First-principles data

According to PBEsol, aluminum vacancy diffusion along the Σ3(111)[11̄0] STGB in CsCl-structured RuAl (remark: not checked against measurements; not relaxed in its magnetic state) has a migration barrier in the easiest direction minus the bulk's of -0.36 eV and a migration barrier in the easiest direction minus the bulk's, plus the segregation energy of -1.70 eV.
At the r2SCAN level, diffusion of the Si self-interstitial along the Σ3 (111)[1-10] symmetric tilt grain boundary in fluorite NiSi2 (remark: not checked against measurements; the defect's lowest form includes an antisite, and might come apart) shows a migration barrier in the easiest direction minus the bulk's of -0.08 eV and a migration barrier in the easiest direction minus the bulk's, plus the segregation energy of -4.06 eV.
According to PBEsol, diffusion of the Al self-interstitial along the coincidence interface of RuAl(110) with Ta-terminated WC-type TaN(0001) (matched at 6:10 surface cells, rotated by 24.7°, TaN strained by 1.6% and -0.5%) (remark: the same calculation in r2SCAN missed its lab check; an idealized interface; the defect's lowest form includes an antisite, and might come apart; a path might leave an antisite behind) has a migration barrier in the easiest direction minus the bulk's of 0.94 eV and a migration barrier in the easiest direction minus the bulk's, plus the segregation energy of -0.76 eV.
At the RPBE level, diffusion of the Co vacancy along the coincidence interface of B20 CoSi(001) with TiN(001) (matched at 4:9 surface cells, rotated by 0°, TiN strained by -2.4% and -2.4%) (remark: the same calculation in r2SCAN missed its lab check; an idealized interface; not relaxed in its magnetic state; the saddle's electronic state is unsure; the interface was relaxed in a higher electronic state) shows a migration barrier in the easiest direction minus the bulk's of -1.17 eV and a migration barrier in the easiest direction minus the bulk's, plus the segregation energy of -1.26 eV.